When a surface Cu atom (bonded to 9 Cu, and to N of the adsorbate; 0.2 Å above the adsorbate-free surface's top heavy atom; one of 2 alike) beside intact adsorbed SiMe2(NMe2)2 on pristine Cu(111) (adsorbate coverage of 1.14 per nm²) is calculated with PBEsol ΔSCF on r2SCAN+rVV10 geometries (remark: its lab check passed, but had no case like this), the Cu 2p3/2 core-electron binding energy (CEBE) from E$_{F}$ on a scale anchored to one measured line is 932.44 eV and the Cu 2p3/2 BE shift from the substrate signal is -0.37 eV.